Simulation summary

Mg3ZnO4 in Imm2, neutral Cu interstitial, 32-atom cell, from the pure elements
functional: LDA
remark: doubtful: it includes the strain energy of another functional's geometry
defect formation energy: 4.63 eV

ordered Ta0.5Nb0.5C in #157, neutral niobium antisite on the tantalum site (3-fold site), vs. pure elements, 36 atoms/cell
functional: PBEsol
defect formation energy: -0.08 eV

Pt5CdP in #123, neutral cadmium antisite on the phosphorus site, vs. pure elements, 28 atoms/cell
functional: MACE-MPA-0 (machine-learned potential)
defect formation energy: 3.14 eV

La2Ag2Sn3 in #11, neutral tin vacancy (6-fold site), vs. pure elements, 28 atoms/cell
functional: PET-OMat-S (machine-learned potential)
defect formation energy: 1.88 eV

La2Ir3NiP4 in P-4m2, neutral Ir vacancy (5-fold site), 40-atom cell, from the pure elements
functional: HSE06
remark: doubtful: it includes the strain energy of another functional's geometry
defect formation energy: 2.16 eV

Ga4PAs2Sb in P-42m, neutral O interstitial, 32-atom cell, from the pure elements
functional: BLYP
remark: doubtful: it includes the strain energy of another functional's geometry
defect formation energy: -1.10 eV

MgPb3S4 in #12, neutral interstitial magnesium, vs. pure elements, 48 atoms/cell
functional: HSE06
remark: doubtful: it includes the strain energy of another functional's geometry
defect formation energy: 1.25 eV

Pt3Ni4Ge4 in P3m1, neutral Pt vacancy (14-fold site), 33-atom cell, from the pure elements
functional: r2SCAN
defect formation energy: 0.75 eV

Zr2Ir3PtSi4 in #115, neutral interstitial zirconium, vs. pure elements, 30 atoms/cell
functional: SCAN+rVV10
remark: doubtful: it includes the strain energy of another functional's geometry
defect formation energy: 4.61 eV

Sr2SnI6 in #166, neutral hydrogen interstitial, vs. pure elements, 36 atoms/cell
functional: rVV10
defect formation energy: 1.91 eV

SrHgSn in Cmc21, neutral C interstitial, 24-atom cell, from the pure elements
functional: PET-MAD-S 1.6 (machine-learned potential)
remark: doubtful: the cells may differ in a second way, such as a distortion that only some of them made, so their differences needn't come from the stated change
defect formation energy: 3.37 eV

GaAl3As4 in R3m, neutral Al vacancy (site 2 of 6), 48-atom cell, from the pure elements
functional: r2SCAN
defect formation energy: 4.59 eV

ordered Pt3Ge1.5Si0.5 in #12, neutral platinum vacancy (next to 3 Ge, 4 Pt and 2 Si), vs. pure elements, 30 atoms/cell
functional: PBEsol
defect formation energy: 1.08 eV

ZrMnPt2 in #123, neutral carbon interstitial, vs. pure elements, 32 atoms/cell
functional: PBEsol
defect formation energy: 1.41 eV

Nb3WVC5 in #160, neutral niobium vacancy (site 2 of 3), vs. pure elements, 40 atoms/cell
functional: HSE06
remark: doubtful: it includes the strain energy of another functional's geometry
defect formation energy: 4.52 eV

Zr3Nb2MoN6 in #187, neutral molybdenum antisite on the zirconium site (site 2 of 2), vs. pure elements, 48 atoms/cell
functional: HSE06
remark: doubtful: it includes the strain energy of another functional's geometry
defect formation energy: 2.27 eV

La2Pt4GeSi3 in #115, neutral lanthanum antisite on the platinum site (site 1 of 3), vs. pure elements, 30 atoms/cell
functional: HSE06
remark: doubtful: it includes the strain energy of another functional's geometry
defect formation energy: 2.57 eV

CaMgSb2 in Pmmn, neutral H interstitial, 32-atom cell, from the pure elements
functional: vdW-DF3-opt2
remark: doubtful: it includes the strain energy of another functional's geometry
defect formation energy: 0.57 eV

Y3Sc2In3N8 in #12, neutral indium vacancy (site 1 of 2), vs. pure elements, 32 atoms/cell
functional: r2SCAN+D3(BJ)-ATM
remark: doubtful: it includes the strain energy of another functional's geometry
defect formation energy: 5.79 eV

TaRhNi2 in #38, neutral carbon interstitial, vs. pure elements, 32 atoms/cell
functional: r2SCAN+rVV10
defect formation energy: 1.59 eV

Mg2YAg in #63, neutral yttrium antisite on the magnesium site, vs. pure elements, 32 atoms/cell
functional: r2SCAN+rVV10
defect formation energy: 0.60 eV

Hf2Co2Pt2ZnAl in #115, neutral hafnium antisite on the platinum site, vs. pure elements, 32 atoms/cell
functional: r2SCAN
remark: doubtful
defect formation energy: 4.21 eV

NbAu4Ag in #123, neutral silver vacancy, vs. pure elements, 24 atoms/cell
functional: PBEsol
defect formation energy: 0.85 eV

Sc6IrO12 in #148, neutral interstitial iridium, vs. pure elements, 38 atoms/cell
functional: PET-OMat-S (machine-learned potential)
defect formation energy: 1.86 eV